Calculated properties

[PBEsol] HfNb2Mo5 (I4/mmm): elastic constant C33 = 401.3 GPa, elastic constant C44 = 70.76 GPa, Poisson's ratio (Hill average) = 0.327, longitudinal speed of sound in a polycrystal = 5.706 km/s, transverse speed of sound in a polycrystal = 2.894 km/s, elastic Debye temperature = 380.9 K
[rVV10] Pb2Te3 (R-3m): theoretical band gap = 0.0 eV
[RPA@r²SCAN] Ti5Nb (P6/mmm) (remark: doubtful: the cell and its end members may not have kept one structure): energy of mixing from Ti and Nb in the P6/mmm structure = 19.79 meV/atom
[optB88-vdW] CaPdNiP2 (F222): density of states within about 0.4 eV of the Fermi level = 0.490 states/eV per atom